First-principles data

Ca3Ag2 [P4/mbm] was studied in r2SCAN+SOC, where its volume equals 28.8 Å³/atom. CsCO3 [R-3c] was studied in MACE-MPA-0 (machine-learned potential) (remark: doubtful: it relaxed to a cell whose proportions differ from the given one's by over 8%), where its volume equals 23.3 Å³/atom. Sc2Au3In [P-3m1] was studied in PBEsol, where its volume equals 18.8 Å³/atom. Within r2SCAN, Co5NiCu [R3m] is found to have a volume of 10.9 Å³/atom. Sc2Ru3Ni [R-3m] was studied in PBEsol, where its volume equals 15.2 Å³/atom. ordered Ta0.25Nb0.75Se2 [P-3m1] was studied in rVV10, where its volume equals 22.8 Å³/atom. Bi4P3Se [Pm] was studied in PET-OMat-S (machine-learned potential), where its volume equals 27.2 Å³/atom. K3AgAu2As2 [C2/m] was studied in r2SCAN, where its volume equals 27.6 Å³/atom. Within MACE-MPA-0 (machine-learned potential), NaTl2CrCl6 [P-3m1] is found to have a volume of 30.0 Å³/atom. Ti2Cr2C3 [C2/m] was studied in SevenNet-0 (machine-learned potential), where its volume equals 10.7 Å³/atom. Within r2SCAN, YNi2Ga [P6_3/mmc] is found to have a volume of 16.3 Å³/atom. In3AlN2As2 [Cm] was studied in PBEsol, where its volume equals 19.5 Å³/atom.